Simulation summary

Task: estimate the PBE result for ordered In0.5Sc0.25Al0.25N (P3m1).
Answer: hole mass (harmonic mean over directions) 0.417 m_e, shear modulus (Hill average) 56.59 GPa, Young's modulus (Hill average) 149.5 GPa, elastic constant C11 221.3 GPa and elastic constant C12 101.7 GPa

Task: estimate the r2SCAN+D4 result for In4SeS3 (P1).
Answer: hole mass (harmonic mean over directions) 0.382 m_e

Q: What does PBE give for GeSi2 (C2/m) (+3% strain applied along the [100] axis) (remark: doubtful: the gap is so narrow that the bands may be inverted)?
A: The hole mass (harmonic mean over directions) is 0.166 m_e.

Task: estimate the PBEsol result for ordered CdTe0.75Se0.25 (P-43m) (+3.6% [001]/[110] shear strain).
Answer: hole mass (harmonic mean over directions) 0.135 m_e, energy relative to the unstrained cell 2.665 meV/atom and shear stress 0.724 GPa

Task: estimate the PBE+D3 result for ordered K0.5Na0.5HTe (Pm) (+2.4% strain applied along the [010] axis).
Answer: hole mass (harmonic mean over directions) 0.646 m_e

Task: estimate the LDA result for SnCdMg2O4 (Pm) (at 2 gigapascals).
Answer: hole mass (harmonic mean over directions) 0.520 m_e

Task: estimate the PBE result for rhombohedral barium titanate (remark: doubtful: the result may have an error that comes from the set-up or the analysis).
Answer: hole mass (harmonic mean over directions) 1.243 m_e

Task: estimate the GFN1-xTB (tight binding) result for 21R-silicon carbide (R3m).
Answer: hole mass (harmonic mean over directions) 0.886 m_e
In the lab, SiC (α, P63mc) shows a hole mass of 1 m_e (weighted average).

Q: What does PBEsol give for disilicon dinitride oxide (Cmc2_1) (under biaxial strain of -1.6% in the (001) plane) (remark: doubtful)?
A: The hole mass (harmonic mean over directions) is 3.485 m_e.

Q: What does LDA give for ordered Rb0.5K0.5AlF4 (Cmmm) (remark: doubtful)?
A: The hole mass (harmonic mean over directions) is 2.951 m_e.

Q: What does PW91 give for YSc2In2N5 (R-3m) (remark: doubtful: the k-points may have missed a band edge, or a crossing of bands)?
A: The hole mass (harmonic mean over directions) is 0.730 m_e.

Q: What does LDA give for GeSi2O6 (C2) (-1.2% strain applied along the [001] axis) (remark: doubtful)?
A: The hole mass (harmonic mean over directions) is 3.193 m_e.